First-principles data

Compound; System; Theory; Remark; a_iso(⁶⁷Zn) [MHz]; Smallest-magnitude ⁶⁷Zn A-tensor principal component [MHz]; Intermediate-magnitude principal component of the zinc-67 hyperfine interaction [MHz]; Largest-magnitude ⁶⁷Zn A-tensor principal component [MHz]
amorphous In-Ga-Zn oxide (In:Ga:Zn = 1:1:2); "Zn atom (neighbours O at 1.97, 1.98 and 2.01 Å; nearest metal Zn at 2.74 Å; 1.86 Å from the defect) with the most spin in its sphere at an O vacancy (charge +1; the missing O was bonded to 1 In, 1 Ga and 2 Zn; nearest metals Zn at 1.9 Å, Zn at 1.9 Å, In at 2.2 Å, Ga at 2.9 Å and Ga at 3.6 Å)"; HSE06 on r2SCAN geometries; "not checked against measurements; a learned potential made the glass; it may ionize in a larger cell; the isotropic part lacks core polarization; this form is never the stable one in HSE06"; 254; 244; 247; 273
non-crystalline InGaZnO₄; "Zn atom (neighbours O at 1.92 and 2.00 Å; nearest metal Zn at 2.74 Å; 1.84 Å from the defect) with the most spin in its sphere at an O vacancy (charge +1; the missing O was bonded to 1 Ga and 2 Zn; nearest metals Zn at 1.8 Å, Zn at 2.6 Å, Ga at 3.5 Å, Zn at 3.6 Å and Zn at 3.6 Å)"; HSE06 on r2SCAN geometries; "not checked against measurements; a learned potential made the glass; it may ionize in a larger cell; the isotropic part lacks core polarization; this form is never the stable one in HSE06"; 755; 745; 746; 774
amorphous In-Ga-Zn oxide (In:Ga:Zn = 1:3:6); "Zn atom (neighbours O at 1.88, 1.91, 1.95 and 2.32 Å; nearest metal Ga at 2.95 Å; 4.86 Å from the defect) at an O vacancy holding one H (charge 0; as H on metal; the missing O was bonded to 1 Ga and 3 Zn; nearest metals Ga at 1.8 Å, Zn at 2.0 Å, Zn at 2.0 Å, Zn at 2.6 Å and In at 3.3 Å)"; HSE06 on r2SCAN geometries; "not checked against measurements; a learned potential made the glass; the isotropic part lacks core polarization; this form is never the stable one in HSE06"; 8.0; 7.6; 7.7; 8.6
amorphous Ga-Zn-O with Ga:Zn = 1:2; "Zn atom (neighbours O at 1.84, 1.87 and 2.07 Å; nearest metal Zn at 2.81 Å; 2.16 Å from the defect) at an O vacancy (charge +1; the missing O was bonded to 1 Ga and 3 Zn; nearest metals Ga at 2.0 Å, Zn at 2.2 Å, Zn at 2.3 Å, Zn at 2.7 Å and Zn at 3.3 Å)"; HSE06 on r2SCAN geometries; "not checked against measurements; a learned potential made the glass; the isotropic part lacks core polarization; this form is never the stable one in HSE06"; 4.9; 1.7; 4.4; 8.7
amorphous In-Zn oxide (In:Zn = 1:5); "Zn atom (neighbours O at 1.97, 2.00 and 2.11 Å; nearest metal Zn at 2.48 Å; 1.69 Å from the defect) at an O vacancy (charge +1; the missing O was bonded to 1 In and 3 Zn; nearest metals Zn at 1.7 Å, Zn at 2.3 Å, Zn at 2.4 Å, In at 2.6 Å and Zn at 3.3 Å)"; HSE06 on r2SCAN geometries; "not checked against measurements; a learned potential made the glass; the isotropic part lacks core polarization; this form is never the stable one in HSE06"; 275; 264; 270; 290
amorphous In-Zn-O with In:Zn = 1:2; "Zn atom (neighbours O at 1.96, 1.97, 2.10 and 2.11 Å; H at 1.74 Å; nearest metal Zn at 2.93 Å; 1.74 Å from the defect) at interstitial H (charge 0; as H on metal; nearest metals Zn at 1.7 Å, Zn at 1.8 Å, In at 2.3 Å, In at 2.7 Å and Zn at 3.5 Å)"; DFT-r2SCAN; "a learned potential made the glass; the isotropic part lacks core polarization; this form is never the stable one in HSE06"; 4.7; -2.4; -4.3; 20.7
a-In–Ga–Zn–O with cation ratio In:Ga:Zn = 2:3:1; "Zn atom (neighbours O at 1.94, 1.94 and 1.96 Å; nearest metal Zn at 2.57 Å; 1.88 Å from the defect) at an O vacancy (charge +1; the missing O was bonded to 1 In, 1 Ga and 2 Zn; nearest metals Zn at 1.9 Å, Zn at 1.9 Å, Ga at 2.0 Å, In at 2.4 Å and In at 3.3 Å)"; HSE06 on r2SCAN geometries; "not checked against measurements; a learned potential made the glass; the structure isn't a minimum in HSE06; the isotropic part lacks core polarization; this form is never the stable one in HSE06"; 240; 227; 231; 261
amorphous Ga-Zn-O with Ga:Zn = 1:1; "Zn atom (neighbours O at 1.98, 2.01 and 2.09 Å; nearest metal Zn at 2.73 Å; 1.57 Å from the defect) with the most spin in its sphere at an O vacancy (charge +1; the missing O was bonded to 1 Ga and 2 Zn; nearest metals Zn at 1.6 Å, Zn at 2.0 Å, Ga at 2.8 Å, Ga at 3.2 Å and Ga at 3.4 Å)"; HSE06 on r2SCAN geometries; "not checked against measurements; a learned potential made the glass; the isotropic part lacks core polarization; this form is never the stable one in HSE06"; 637; 624; 625; 660
a-In–Ga–Zn–O with cation ratio In:Ga:Zn = 1:3:2; "Zn atom (neighbours O at 1.95, 1.97, 1.99 and 2.10 Å; nearest metal Zn at 3.11 Å; 4.13 Å from the defect) at interstitial H (charge 0; as H on metal; nearest metals Zn at 1.8 Å, Ga at 2.4 Å, Ga at 2.6 Å, Ga at 3.1 Å and Ga at 3.3 Å)"; LAK on r2SCAN geometries; "a learned potential made the glass; the isotropic part lacks core polarization; this form is never the stable one in HSE06"; -0.6; -0.9; 1.1; -2.1
amorphous Ga-Zn-O with Ga:Zn = 1:5; "Zn atom (neighbours O at 1.93, 1.94 and 2.04 Å; nearest metal Zn at 2.71 Å; 1.97 Å from the defect) at an O vacancy (charge +1; the missing O was bonded to 4 Zn; nearest metals Zn at 1.8 Å, Zn at 2.0 Å, Zn at 2.2 Å, Zn at 2.7 Å and Zn at 3.6 Å)"; HSE06 on r2SCAN geometries; "not checked against measurements; a learned potential made the glass; the isotropic part lacks core polarization; this form is never the stable one in HSE06"; 192; 181; 184; 212
a-In–Ga–Zn–O with cation ratio In:Ga:Zn = 1:1:4; "Zn atom (neighbours O at 1.95, 2.10, 2.15, 2.16 and 2.19 Å; nearest metal Zn at 2.67 Å; 4.4 Å from the defect) at interstitial H (charge 0; as H on metal; nearest metals Zn at 1.7 Å, Zn at 1.7 Å, Zn at 3.3 Å, Ga at 3.4 Å and In at 3.5 Å)"; HSE06 on r2SCAN geometries; "a learned potential made the glass; the structure isn't a minimum in HSE06; the isotropic part lacks core polarization; this form is never the stable one in HSE06"; -15.6; -14.6; -15.1; -17.1
amorphous In-Zn-O with In:Zn = 1:3; "Zn atom (neighbours O at 1.98, 2.00, 2.02 and 2.04 Å; H at 1.77 Å; nearest metal Zn at 3.00 Å; 1.77 Å from the defect) at an O vacancy holding two H (charge +1; as two H on metals; the missing O was bonded to 4 Zn; nearest metals Zn at 1.7 Å, Zn at 2.0 Å, Zn at 2.5 Å, Zn at 3.2 Å and Zn at 3.5 Å)"; LAK on r2SCAN geometries; "a learned potential made the glass; the structure isn't a minimum in HSE06; the isotropic part lacks core polarization; this form is never the stable one in HSE06"; -46.9; -33.3; -43.7; -63.9